Simulation summary

## a-SiO$_{2}$ with 1.4 free OH/nm², ligand transfer O* + PF5 → O-PF4* + F*, which hands F to a top Si atom (originally bonded to 4 O), surface unit cell of 1.45 nm²
ωB97M-V//r2SCAN+rVV10 results
remark: not checked against measurements; one patch of a glass that a learned potential made; the site is in a strained three-membered ring; the surface is metastable, as it has a lower form
activation barrier (from the adsorbed state): 0.41 eV
transition-state energy (relative to the separated reactants): -0.17 eV
overall barrier (largest rise from any state to a later one): 0.41 eV